crystal & space group & system & theory & remark & result \\
\hline
transition state of the gas-phase reaction Si(CH3)3(N(CH3)2) + cyclo[OSiH2OSiH2OSiH2OSiH2] → Si(CH3)3(OSiH2OSiH2OSiH2OSiH2N(CH3)2) & - & singlet path; second reactant: a molecular model of a siloxane ring of four Si; surface modeled: silica & ωB97X-D3(BJ) & - & r_Si–N (forming bond) 1.86 Å; Mayer bond order of the incipient Si···N bond 0.76 \\
3C-SiC & F-43m & C-site Ag (Ag_C), defects of charge +3 at 1×10²⁰ cm⁻³, 300 K, single-mode relaxation time approximation, no scattering by free electrons or holes & PBEsol (partly with r2SCAN force constants) + T-matrix and Boltzmann transport & the same calculation in r2SCAN missed its lab check on dopants that give free carriers; the defect's scattering is probably a little low; from a small supercell, whose images affect the defect strongly & phonon frequency f_50 at 50% of the accumulated κ_ph 4.8 THz; phonon mean free path at 50% cumulative thermal conductivity 260 nm \\
F-loss channel forming Zn(OH)⁻ in DEA to gaseous ZnF(OH) & - & - & CCSD(T)//ωB97X-D3(BJ) & not checked against measurements & thermodynamic threshold energy at 0 K 3.80 eV \\
Si & - & Tc in an interstitial position (Tc_i), charge 0, spin 1/2, about D2d symmetry, nucleus: Si with 4 Si at 2.33 to 2.39 Å and 1 Tc at 2.45 Å, 2.45 Å from the atom with the most spin, mean of 4 alike & r2SCAN on HSE06 geometries & sensitive to the k-mesh & Voronoi spin population of the atom 0.075 electrons \\
reaction RhCp(CO)2* → RhCp(CO)* + CO* on Rh(211) & - & - & harmonic transition-state theory on r2SCAN+rVV10//rev-vdW-DF2 & the same calculation in rev-vdW-DF2 missed its lab check on barriers; a lower path, on which other bonds change too, may exist; the barrier may be far too high, as the path may not begin at the reactant's lowest pose; it probably has a faster way to split; the slab's lower magnetic state isn't used & log10(k_rev/s⁻¹) at 300 °C, per site at unit coverages 3.7; log10 of the fraction of gas-phase collisions with the surface that lead to reaction at 300 °C 0.0 \\
gas-phase dissociative electron attachment e⁻ + GaMe3(NHMe2) → GaMe2(NHMe2) + CH3⁻ & - & - & PBE0-D3(BJ)//ωB97X-D3(BJ) & not checked against measurements & thermodynamic threshold energy at 0 K 3.32 eV \\
a-In-Zn-O (cation ratio In:Zn = 1:1) & - & O atom (neighbours Zn at 1.93 Å (which has 4 O), Zn at 1.96 Å (4 O), In at 2.06 Å (5 O), Zn at 2.23 Å (4 O); 2.31 Å from the defect) at interstitial H (charge 0; as H on metal; nearest metals Zn at 1.7 Å, Zn at 1.9 Å, Zn at 2.5 Å, Zn at 3.1 Å and Zn at 3.1 Å) & LAK on r2SCAN geometries & a learned potential made the glass; the structure isn't a minimum in HSE06; this form is never the stable one in HSE06 & isotropic ¹⁷O hyperfine constant a_iso -51.7 MHz; oxygen-17 principal hyperfine parameter A of smallest magnitude -37.4 MHz; ¹⁷O HFC tensor principal value of intermediate magnitude -37.6 MHz; principal value of A(¹⁷O) with the largest magnitude -80.0 MHz \\
*WBr5 + *SiI3 → *WBr4 + *SiBrI3 on Si-terminated tetragonal-phase WSi2(112) & - & - & harmonic transition-state theory on rev-vdW-DF2 & this method missed its lab check on barriers; the surface itself rearranges; an adsorbate has partly split; only an estimate, as no saddle converged & log10(k_rev/s⁻¹) at 300 °C, per site at unit coverages 1.4 \\
gas-phase reaction Sc(tBu)3 → Sc(tBu)2 + tBu & - & - & ωB97M-V//PBE0-D3(BJ) & not checked against measurements & bond dissociation enthalpy (BDE) at 298 K 259.9 kJ mol⁻¹; free energy change ΔG for the reaction at 298 K, 1 bar 198 kJ mol⁻¹; free energy change ΔG for the reaction at 500 K, 1 bar 155 kJ mol⁻¹; free energy change ΔG for the reaction at 700 K, 1 bar 113 kJ mol⁻¹ \\
the gas-phase dissociative ionization e⁻ + RhF(NH2) → RhF + NH2⁺ + 2 e⁻ & - & - & PBE0-D3(BJ)//ωB97X-D3(BJ) & not checked against measurements; a ground state's spin is unsure & thermodynamic threshold energy at 0 K 13.96 eV \\
β-Si3N4(0001) with 6.0 F and 6.0 NH per nm² & - & etch step (*N)2(*NH)SiF + HF(g) + H2O(g) → (*N)2SiF2···*NH2 + H2O(g) (HF adding across the Si-N back bond (to *NH), with H2O as the proton's relay), 1.50 nm² cell & r2SCAN+rVV10 & - & change in outward dipole moment per cell from the initial surface to the transition state 0.02 e Å; change in perpendicular dipole moment per cell from the starting surface to the end of the step (positive towards the vacuum, any evolved gas removed) -0.18 e Å \\
C36 Laves phase TiCr2 & - & r2SCAN-optimized geometry & r2SCAN + Boltzmann transport with a constant mean free path & not checked against measurements & three-axis-averaged transverse orbital Δρ/ρ(0) at Bℓ = 100 T nm (ℓ the mean free path) 2.1 %; three-axis-averaged transverse orbital Δρ/ρ(0) at Bℓ = 1000 T nm (ℓ the mean free path) 39 %; longitudinal orbital MR ratio [ρ(B) − ρ(0)]/ρ(0) at Bℓ = 100 T nm, three-axis mean 0.69 %; longitudinal orbital MR ratio [ρ(B) − ρ(0)]/ρ(0) at Bℓ = 1000 T nm, three-axis mean 9.6 % \\
TaH(a) → Ta(a) + H(a) dissociation step on the Si-terminated TaSi2(10-12) facet & - & - & optB88-vdW//rev-vdW-DF2 & the same calculation in rev-vdW-DF2 missed its lab check; the surface itself rearranges & activation barrier relative to the adsorbed reactant 0.53 eV \\
gas-phase reaction Si(CH3)2(N(CH3)2)2 + Si(OH)(OSiH3)3 → Si(CH3)2(N(CH3)2)(OSi(OSiH3)3) + HN(CH3)2 & - & second reactant: a molecular model of a lone silanol; surface modeled: silica & PW6B95-D3(BJ)//ωB97X-D3(BJ) & not checked against measurements; part of the path wasn't followed, so the barrier may be higher & enthalpy of the singlet transition state relative to the separated reactants at 298 K 14.1 kJ mol⁻¹ \\
the bcc W(110) / one sheet of 2H-MoS2 / bcc W(110) junction & - & listed from the bottom up, matched at 6:5:6 surface cells, strained by up to 1.2%, each crystal's close-packed rows turned from the last one's by 19° then 19°, taking the sheet's zigzag rows & r2SCAN + Landauer transport & this method missed its lab check on sharp joins of pure metals; an idealized interface & resistance-area product 3.28 fΩ m²; mean electron reflection probability 72.7 %; specific Landauer conductance (per unit area) 0.2219 ×10¹⁵ S/m² \\
dicobalt hexacarbonyl tert-butylacetylene adsorbed on AlN(0001), with NH2 on three in four of the top Al atoms and NH3 on the rest & - & intact molecule, surface coverage 1.00 nm^-2 & rev-vdW-DF2//r2SCAN+rVV10 & not checked against measurements; the slab has an unscreened polarization field & adsorption energy, defined as E(adsorbate/surface) − E(surface) − E(free adsorbate) -0.84 eV \\
amorphous Ga2O3 & - & O atom (bonded to 3 Ga; 3.63 Å from the defect) at an O vacancy holding one H (charge -1; as H on metal; the missing O was bonded to 3 Ga; nearest metals Ga at 1.8 Å, Ga at 1.9 Å, Ga at 2.4 Å, Ga at 3.3 Å and Ga at 3.6 Å) & LAK on r2SCAN geometries & such values missed their lab check; a learned potential made the glass; metals trap two of the electrons, and in HSE06 such forms are almost never as stable as charge +1 & ¹⁷O quadrupolar coupling constant C_Q 6.73 MHz \\
amorphous In2O3 & - & In atom (neighbours O at 2.08, 2.11, 2.14, 2.18 and 2.30 Å; nearest metal In at 3.21 Å; 2.23 Å from the defect) at an O vacancy (charge +1; the missing O was bonded to 4 In; nearest metals In at 1.9 Å, In at 2.2 Å, In at 2.2 Å, In at 2.7 Å and In at 4.0 Å) & r2SCAN & not checked against measurements; a learned potential made the glass; it may ionize in a larger cell; this method's Ga and In couplings were 30 to 70% too small in two measured radicals; the isotropic part lacks core polarization; this form is never the stable one in HSE06 & A_iso(¹¹⁵In) 71.0 MHz; A_min(¹¹⁵In) (hyperfine principal value of smallest magnitude) 63.0 MHz; ¹¹⁵In A-tensor principal value (middle by absolute value) 65.0 MHz; principal hyperfine parameter A_ii of ¹¹⁵In (largest in magnitude) 85.0 MHz \\
clean (110) facet of W & - & reaction Ru(C6H6)(chd) → C12H13Ru* + H* (by C-H scission; Ru(C6H6)(chd) = (benzene)(1,3-cyclohexadiene)ruthenium), A = 1.13 nm² per cell & RPBE//r2SCAN+rVV10 & not checked against measurements & annealed-surface reaction energy, separated reactants to adsorbed products -2.19 eV \\
Ge-substituted rutile TiO2 (4 Ge_Ti per 8-f.u. cell) & - & SQS, no configurational averaging, zero stress, space group: Cm, axes: ideal rutile cell, a ≤ b & PBEsol & not checked against measurements & lattice constant a 4.515 Å; b-axis lattice constant 4.515 Å; c-axis length 2.918 Å; cell volume divided by the number of formula units 29.74 Å³; greatest deviation of any interaxial angle from 90° 0.2 deg \\
clean Si(001)-2×1 terminated by a monolayer of Ge & - & reaction PH3(g) → PH2* + H* (dissociative adsorption) at the two atoms of one dimer (bare Ge and bare Ge), A = 2.36 nm² per surface cell & transition-state theory on HSE06-D3(BJ)//r2SCAN+rVV10 & r2SCAN+rVV10 missed its lab check on barriers & log10(rate/s⁻¹) per free site from the gas at 1 Torr, 400 °C 3.3; log10(rate/s⁻¹) per free site from the gas at 1 Torr, 600 °C 3.1; log10(rate/s⁻¹) per free site from the gas at 1 Torr, 800 °C 3.0; log10(rate/s⁻¹) per free site from the gas at 1 Torr, 1000 °C 3.0; log10 k (s⁻¹) for barrier crossing from the adsorbed state, 400 °C 5.3; log10 k (s⁻¹) for barrier crossing from the adsorbed state, 600 °C 6.9 \\
α-cristobalite SiO2(101) with 4.9 single silanols per nm² & - & Hf atom (in BCl3HHfO2; bonded to 2 O and 3 Cl, and to O of the surface) of the adsorbed product of the step B-O-H* + HfCl4 → B-O-HfCl3* + HCl (earlier: BCl3 binds at O-H and loses Cl as HCl, then H2O replaces the grafted group's Cl with OH, releasing HCl (twice)), coverage 0.61 per nm² & r2SCAN ΔSCF on r2SCAN+rVV10 geometries & not checked against measurements; the product may have lower forms; less sure for a transition metal in a compound & Hf 4f7/2 CLS relative to Hf coordinated to 4 Cl in an isolated HfCl4 molecule -1.30 eV; Hf 4f7/2 initial-state shift vs. Hf bound to 4 Cl in HfCl4(g) -0.71 eV; final-state contribution to the Hf 4f7/2 core-level shift relative to Hf bonded to 4 Cl in gas-phase HfCl4 -0.59 eV \\
InF3 (bulk) & R-3c & etch reaction InF3(s) + 2 Hhfac(g) → InF(hfac)2(g) + 2 HF(g) & HSE06-D3(BJ)//r2SCAN+rVV10 & only r2SCAN+rVV10 has a lab check's verdict & energy of the overall reaction per atom removed 2.04 eV \\
TaRuSi & Ima2 & r2SCAN cell and atomic positions, with b > a > c & PBEsol & - & specific Sharvin conductance, (111) plane 0.319 ×10¹⁵ S/m² \\